Simulation summary

[r2SCAN+rVV10] C6H10Cl4CuN8 (P2_1/c): electrons per atom (filled shells, Cu 3d) = 9.3, band centre from the valence band top (filled shells, Cu 3d) = -2.35 eV, electrons per atom (filled shells, C 2p) = 2.6, band centre from the valence band top (filled shells, C 2p) = -6.02 eV, electrons per atom (filled shells, N 2p) = 2.9, band centre from the valence band top (filled shells, N 2p) = -5.01 eV
[r2SCAN meta-GGA] SrCa2Pd7Pt2 (R-3m): electrons per atom (filled shells, Pd 4d) = 9.4, band centre from the Fermi level (filled shells, Pd 4d) = -2.73 eV, electrons per atom (filled shells, Pt 5d) = 9.2, band centre from the Fermi level (filled shells, Pt 5d) = -2.48 eV
[r2SCAN meta-GGA] Cs2Rb5Au3O2 (I4/mmm): electrons per atom (filled shells, O 2p) = 5.4, band centre from the valence band top (filled shells, O 2p) = -0.47 eV
[r2SCAN meta-GGA] LaSiF (Cmcm): electrons per atom (filled shells, F 2p) = 5.5, band centre from the Fermi level (filled shells, F 2p) = -7.36 eV
[r2SCAN+rVV10] C24H20Br2N2O4 (P-1): electrons per atom (filled shells, N 2p) = 3.3, band centre from the valence band top (filled shells, N 2p) = -3.06 eV, electrons per atom (filled shells, Br 4p) = 5.0, band centre from the valence band top (filled shells, Br 4p) = -2.11 eV
[r2SCAN meta-GGA] Ca16Mg12Al (Cm): electrons per atom (filled shells, Al 3p) = 3.7, band centre from the Fermi level (filled shells, Al 3p) = -1.42 eV
[r2SCAN meta-GGA] MgZn2-type ZrRe2: electrons per atom (filled shells, Zr 4d) = 3.0, band centre from the Fermi level (filled shells, Zr 4d) = -2.51 eV, electrons per atom (filled shells, Re 5d) = 5.9, band centre from the Fermi level (filled shells, Re 5d) = -3.16 eV
[r2SCAN meta-GGA] Ti4Cu2N (Fd-3m): electrons per atom (filled shells, Ti 3d) = 2.9, band centre from the Fermi level (filled shells, Ti 3d) = -1.86 eV, electrons per atom (filled shells, Cu 3d) = 9.6, band centre from the Fermi level (filled shells, Cu 3d) = -3.79 eV, electrons per atom (filled shells, N 2p) = 4.2, band centre from the Fermi level (filled shells, N 2p) = -4.94 eV
[r2SCAN meta-GGA] cubic spinel Zn2GeO4 (Fd-3m): electrons per atom (filled shells, Zn 3d) = 9.9, band centre from the valence band top (filled shells, Zn 3d) = -4.28 eV, electrons per atom (filled shells, Ge 4s) = 0.6, band centre from the valence band top (filled shells, Ge 4s) = -7.71 eV, electrons per atom (filled shells, Ge 4p) = 1.0, band centre from the valence band top (filled shells, Ge 4p) = -4.54 eV
[r2SCAN+rVV10] Sr3O(OH)4 (P-3m1): electrons per atom (filled shells, O 2p) = 5.2, band centre from the valence band top (filled shells, O 2p) = -1.78 eV, electrons per atom (filled shells, H 1s) = 0.3, band centre from the valence band top (filled shells, H 1s) = -5.10 eV
[r2SCAN meta-GGA] LaAu10Bi (Pmmm): electrons per atom (filled shells, Bi 6s) = 2.0, band centre from the Fermi level (filled shells, Bi 6s) = -10.93 eV, electrons per atom (filled shells, Bi 6p) = 3.3, band centre from the Fermi level (filled shells, Bi 6p) = -2.55 eV
[r2SCAN meta-GGA] LaCoNi4 (Cmmm): electrons per atom (filled shells, La 5d) = 2.5, band centre from the Fermi level (filled shells, La 5d) = -2.95 eV, electrons per atom (filled shells, La 4f) = 0.3, band centre from the Fermi level (filled shells, La 4f) = -1.94 eV, electrons per atom (filled shells, Co 3d) = 7.7, band centre from the Fermi level (filled shells, Co 3d) = -2.88 eV